Formula; Space group; System; Theory; Remark; Result
wurtzite zinc monoxide; -; defect pair of a N-for-O substitution and the O vacancy, charge +2, spin 1/2, about Cs symmetry, nucleus: O with 4 Zn at 1.94 to 1.97 Å, 3.29 Å from the atom with the most spin, mean of 2 alike; PBEsol on HSE06 geometries; -; "¹⁷O isotropic hyperfine coupling constant -0.24 MHz; electron–nuclear dipolar coupling constant T for ¹⁷O (A∥ = A_iso + 2T) -2.90 MHz; eQV_zz/h at the ¹⁷O nucleus 0.34 MHz; site spin magnetisation (Voronoi-cell integration) 0.015 electrons"
adlayer of atomic N on Mo/N-terminated β-Mo2N(001); -; 1.08 nm² of surface per periodic cell; rev-vdW-DF2; -; "work function Φ at 12.0 nm⁻² 7.05 eV; mean atoms-in-molecules (Bader) net charge per adsorbate at 12.0 per square nanometre -1.01 e; work function Φ at 13.0 nm⁻² 7.21 eV; mean atoms-in-molecules (Bader) net charge per adsorbate at 13.0 per square nanometre -0.97 e; work function Φ at 14.8 nm⁻² 7.55 eV; mean atoms-in-molecules (Bader) net charge per adsorbate at 14.8 per square nanometre -0.91 e"
reaction La(SH)(g) + e⁻ → La⁺(g) + SH⁻(g) + e⁻; -; -; ωB97M-V//ωB97X-D3(BJ); "not checked against measurements; spin-contaminated; an atom's spin-orbit lowering may be too small"; thermochemical onset at 0 K 7.03 eV
the gas-phase ion-pair formation e⁻ + TaClBr4 → TaClBr3⁺ + Br⁻ + e⁻; -; -; ωB97M-V//ωB97X-D3(BJ); not checked against measurements; thermochemical onset at 0 K 6.53 eV
OH-terminated amorphous SiO2 (4.1 OH nm⁻²); -; "surface O atom (bonded to Si, and to Mg of the adsorbate; accepting an H bond from O; 0.2 Å below the adsorbate-free surface's top heavy atom) beside the adsorbed product of the step O-H* + O-Mg(C5H5)* → (O)2Mg* + CpH (earlier: MgCp2 binds at O-H and loses Cp as CpH), adsorbed at an areal density of 0.69/nm²"; r²SCAN on r²SCAN+rVV10 geometries; "one small patch, and a learned potential made the glass; the surface is metastable, as it has a lower form; the product may have lower forms"; "net Bader charge of the oxygen atom in the ground state -1.59 e; final-state Bader charge of O, including the core-hole charge -0.87 e"
vdW stack of 4 MoS2 layers in AbA-BaB-AcA-CaC registry; -; stacking notation starts at the bottom, capitals mark anions; rev-vdW-DF2; not checked against measurements; "van der Waals gap between the facing atomic planes of layers 1 and 2 from the bottom 3.041 angstrom; van der Waals gap between the facing atomic planes of layers 2 and 3 from the bottom 3.017 angstrom; van der Waals gap between the facing atomic planes of layers 3 and 4 from the bottom 3.040 angstrom"
aqueous conversion of [Ce(SO4)(H2O)7]⁺ (dodecahedral, doublet, ligand bound by 1 sulfuryl O) to [Ce(SO4)(H2O)7]⁺ (capped square antiprismatic, doublet, ligand bound by 2 sulfuryl O); -; ligand, in any protonation state: sulfate; PBE0-D3(BJ)/SMD//B3LYP-D4 with no outer waters; not checked against measurements; ΔG° at 25 °C 8.7 kJ mol⁻¹
InGaZnO4 quenched into the amorphous state at 270 K ps⁻¹; -; O atom (bonded to 2 Ga and 1 Zn at 1.83 to 1.97 Å), sample 4, generated by quenching, no defect introduced; r²SCAN with semicore states; "such values missed their lab check; a learned potential made the glass"; oxygen-17 quadrupolar coupling C_Q 5.98 MHz
the gas-phase dissociative ionization e⁻ + LaCl3(NCMe) → LaCl3 + MeCN⁺ + 2 e⁻; -; NCMe: acetonitrile; r²SCAN-D4//ωB97X-D3(BJ); not checked against measurements; thermochemical onset at 0 K 12.80 eV
isolated neutral C–As atom pair; -; most stable electronic state found, E = 0 for the dissociated atoms; scalar-relativistic PBE0; not checked against measurements; "interaction potential at an internuclear distance of 0.9 Å 52.58 eV; interaction potential at an internuclear distance of 1 Å 30.51 eV; interaction potential at an internuclear distance of 1.1 Å 16.05 eV; interaction potential at an internuclear distance of 1.2 Å 6.865 eV; interaction potential at an internuclear distance of 1.3 Å 1.265 eV; interaction potential at an internuclear distance of 1.4 Å -1.946 eV"
amorphous HfO2 surface with an OH density of 6.7 nm⁻²; -; "tetrakis(dimethylamido)hafnium adsorbed on a full inhibitor layer of chlorotrimethylsilane (bound by SiMe3Cl + H* → SiC3H9* + HCl; 2.5 per nm²), less one molecule per cell,, surface cell area 1.19 nm², p = 10 Pa"; transition-state theory on ωB97M-V//r²SCAN+rVV10; "not checked against measurements; one patch of a glass that a learned potential made; with estimated vibrations"; log10 of the equilibrium fractional coverage by the intact molecule at 250 °C, ignoring reactions -4.6
interstitial O in a stack of amorphous HfO2 between TaN(001) electrodes; -; 3.3 Å inside the electrode from interface 1, 8.0×10¹³ per cm²; LAK; one site in one model; QTAIM atomic charge of O -1.31 e
H3O⁺-assisted HF attack on SiH3–NHSiH3 (molecular model of hydrogen-rich SiN_x or polysilazane) in water with cleavage of the Si–N bond; -; reactants plus 3 explicit H2O, preformed etchant complex conc. 1 M, associative mechanism; DLPNO-CCSD(T)/CBS//B3LYP-D4 plus ωB97M-V/SMD solvation; "this method missed its lab check; ωB97M-V's Si-N barriers are far below those from measured etch rates"; "maximum Gibbs energy rise from the reactants or any minimum to a later transition state at 25 °C 26.5 kJ mol⁻¹; log10 of the Eyring rate constant per bond (s⁻¹) at 25 °C and 1 M preassociated etchant 8.2"
interstitial In in amorphous Ta2O5; -; charge state q = +2, lowest-energy site per supercell, averaged over supercells; r2SCAN; a learned potential made the glass; "QTAIM charge of In 1.50 e; total magnetization 1 μB"
CH3CH(CH3)NCHCHNC(CH)CH3* → CH3C(CH)NCHCHNC(CH3)CH3* + H* on Al/Ni-terminated NiAl(110); -; -; harmonic transition-state theory on optB88-vdW//rev-vdW-DF2; the same calculation in rev-vdW-DF2 missed its lab check on barriers; "log10 of the rate constant of the forward reaction in s⁻¹ at 200 °C 4.2; log10 of the rate constant of the forward reaction in s⁻¹ at 300 °C 5.8; log10 of the rate constant of the forward reaction in s⁻¹ at 400 °C 6.9; log10 of the reverse reaction rate per site in s⁻¹ at unit coverages and 300 °C 6.8"
Bi_3 on single-layer WSe2; -; without surface reaction; rev-vdW-DF2; the same calculation in r2SCAN+rVV10 missed its lab check; energy of the heaped or upright form less the flat-lying form 0.26 eV
As in place of N at the 180° domain wall on (10-10) in wurtzite AlN; -; the zigzag inversion boundary IDB*, charge 0, one defect per 185 Å² of wall; LDA on r²SCAN+rVV10 geometries; "not checked against measurements; a deeper place may be missing"; binding energy between defect and domain wall, Eb > 0 for attraction 0.047 eV
Hf0.5Zr0.5O2 (polar orthorhombic Pca2₁) doped with Gd on 6.25% of the cation sublattice and charge-balanced by vacancies on 1.56% of O sites; -; (001)-oriented film, ε = +3% (biaxial), one Hf15Zr15Gd2O63 special quasirandom structure, monodomain, x1 along the long cell axis, x3 along P referenced to fluorite; LDA; not checked against measurements; "e33 -2.37 C m⁻²; e31 -2.81 C m⁻²; e32 -2.00 C m⁻²; e15 -0.57 C m⁻²; e24 0.43 C m⁻²"
amorphous Al2O3 surface with an OH density of 7.2 nm⁻²; -; reaction GeH4 → GeH3* + H* (with the H going to the surface's O), surface cell area 1.11 nm², p = 10 Pa; transition-state theory on rev-vdW-DF2//r²SCAN+rVV10; "this method missed its lab check on sticking probabilities; includes a surface proton's move; one patch of a glass that a learned potential made; the slab has a lower form; with estimated vibrations"; base-10 logarithm of the unimolecular rate constant from the adsorbed state in s⁻¹ at 250 °C -0.3
3C-carborundum; F-43m, cubic; Ta-for-C substitution, 1E20 defects/cm3 of charge +1, Ta relaxes away from the ideal site, phonon scattering by carriers not included; PBEsol (partly with r²SCAN force constants) + T-matrix and Boltzmann transport; "the same calculation in r2SCAN missed its lab check on dopants that give free carriers; the defect's scattering is probably a little low; may not be converged in the phonon mesh; from a small supercell, whose images affect the defect strongly"; lattice thermal conductivity at 300 K with defect scattering from force-constant changes only 207 W/m-K
isolated neutral Ne–Tc atom pair; -; unrestricted formalism, lowest electronic state obtained; scalar-relativistic Hartree-Fock; unlike r2SCAN's; "Nα − Nβ at R = 0.6 Å 3; Nα − Nβ at R = 0.7 Å 3; Nα − Nβ at R = 1.1 Å 3; Nα − Nβ at R = 1.5 Å 5; Nα − Nβ at R = 1.6 Å 5"
amorphous InGaZnO_x (In/Ga/Zn molar ratio 3/1/1); -; Ga atom (bonded to 5 O at 1.88 to 2.00 Å), sample 4, generated by quenching, no defect introduced; HSE06 on r²SCAN geometries; "such values missed their lab check; a learned potential made the glass"; ⁷¹Ga quadrupole coupling C_Q (eQV_zz/h) -10.7 MHz
1H-WSe2 monolayer, free-standing, with one top-side Se point vacancy and one Hf atom; -; adsorption geometry, approach from the underside; r²SCAN+rVV10; -; "QTAIM charge of Hf 0.97 e; Hirshfeld spin population of Hf, N↑ − N↓ 2.07 μB; total magnetization 4 μB; shortest Hf–Se distance d_min 2.61 angstrom; shortest Hf–W distance d_min 3.40 angstrom"
gas-phase ion-pair formation e⁻ + InMe(NHtBu) → In(NHtBu)⁺ + CH3⁻ + e⁻; -; -; B2GP-PLYP-D3(BJ)//ωB97X-D3(BJ); not checked against measurements; thermochemical onset at 0 K 7.88 eV
splitting of the silicon–nitrogen bond of Si(OH)2-NH in the Si(OH)2NH(SiH2NH)3 ring, a molecular model of silicon nitride, on reaction with H3PO4 in water; -; 3 added explicit waters, c(etchant) = 1 mol/L, along the associative path; ωB97M-V/C-PCM//B3LYP-D4; "this method missed its lab check; ωB97M-V's Si-N barriers are far below those from measured etch rates"; "maximum Gibbs energy rise from the reactants or any minimum to a later transition state at 25 °C 37.7 kJ mol⁻¹; lg(k/s⁻¹) per bond from Eyring theory at 25 °C and c(etchant) = 1 mol/L 6.2"
amorphous oxide of In and Ga in the atomic ratio 1:5; -; Ga atom (bonded to 6 O at 1.88 to 2.15 Å), sample 1, generated by quenching, no defect introduced; r2SCAN; "such values missed their lab check; a learned potential made the glass"; "⁷¹Ga quadrupole coupling C_Q (eQV_zz/h) 11.7 MHz; EFG asymmetry parameter η 0.78"
acetic acid adsorbed on hydroxylated bixbyite In2O3(111), with 3.4 bridging OH per nm²; -; coverage 0.56 per nm², intact; r²SCAN+rVV10; at best metastable, as a reacted form is lower in r2SCAN+rVV10; "closest bonding distance of adsorbate O to surface In 2.12 angstrom; closest bonding distance of adsorbate C to surface O 1.46 angstrom; shortest hydrogen bond (O-H···O), adsorbate H to acceptor 1.97 angstrom; maximum adsorption-induced C–O bond length change 0.134 angstrom; maximum adsorption-induced C–C bond length change 0.023 angstrom; maximum adsorption-induced O–H bond length change 0.014 angstrom"
clean Rh(111); -; "C atom (bonded to 2 F and C, and to Rh of the surface; one of 2 alike) of intact adsorbed hexafluorobutadiene, adsorbed at an areal density of 1.01/nm²"; r²SCAN on r²SCAN+rVV10 geometries; -; "net Bader charge of the carbon atom in the ground state 1.05 e; final-state Bader charge of C, including the core-hole charge 0.23 e; Bader electrons gained by the adsorbate upon core-hole creation (overestimates the charge transfer) 0.94"
wurtzite AlN with Y on 8.33% of the cation sites; -; stress-free, one quasi-random Al44Y4N48 cell; LDA; not checked against measurements; "lattice constant a 3.149 angstrom; lattice constant c 4.984 angstrom"
interstitial C at the Σ3 (111)[1-10] symmetric tilt grain boundary in CsCl-type RhAl; -; one solute atom per 0.61 nm²; PBEsol; not checked against measurements; ground-state-site segregation energy from an interstitial site in bulk RhAl (negative if energetically favourable) -2.14 eV
amorphous oxide of Ga and Zn in the atomic ratio 5:1; -; "O atom (neighbours Ga at 1.85 Å (which has 4 O), Ga at 1.86 Å (4 O), Ga at 1.92 Å (4 O); 2.78 Å from the defect) at an O vacancy holding one H (charge +1; as H on metal; the missing O was bonded to 2 Ga and 2 Zn; nearest metals Ga at 1.9 Å, Zn at 2.0 Å, Zn at 2.3 Å, Ga at 2.4 Å and Ga at 3.2 Å)"; r2SCAN; "not checked against measurements; a learned potential made the glass; without the cell's charged background, about 0.2 eV higher per unit of positive charge; with the core hole its sign may differ"; "O 1s XPS binding energy shift (initial-state approximation) referenced to the mean of all O sites in the defect-free film 0.98 eV; O 1s BE shift (initial state only, same atom, defective minus pristine) 0.63 eV"
single Ti adatom on a free-standing pristine 1H-MoSe2 monolayer; -; -; RPBE on r²SCAN+rVV10 geometries; "not checked against measurements; assumes that the spin changes freely; a lower state that displaces an atom of the sheet isn't counted"; ΔE‡ for passage through the sheet from the most stable site 0.99 eV